Computed values

Formula  Space group  Theory  Energy above hull (E$_{hull}$) [meV/atom]  Volumetric mass density [g/cc]
NiSeO$_{2}$  P1, no. 1  r²SCAN+U  266  4.78